When In₂Ir (space group Fm3̄m, no. 225) is calculated with vdW-DF-C09, the heat of formation is -0.06 eV atom⁻¹.